corundum-type gallium oxide, +1% biaxial strain in the (0001) plane, other dimensions held by PBE -> mean distance to the nearest neighbour 1.969 Å, shortest distance from O to its first shell of neighbours 1.969 Å, longest distance from O to its first shell of neighbours 2.122 Å
Zr5C2N3 (space group C2/m), on the lattice of Ti5C2N3 by r2SCAN -> mean distance to the nearest neighbour 2.132 Å, mean distance from the Zr site to its 6 nearest neighbours 2.138 Å
Cs₂HgO₂ (space group I4/mmm, No. 139), +2% biaxial strain in the (001) plane, other dimensions held by PBE -> mean distance to the nearest neighbour 2.366 Å, shortest distance from O to its first shell of neighbours 2.004 Å, longest distance from O to its first shell of neighbours 2.004 Å
B₃NAs₂ (space group P3m1, No. 156), on the lattice of B3NP2 by PBE -> mean distance to the nearest neighbour 1.769 Å, mean distance from the As site to its 4 nearest neighbours 1.928 Å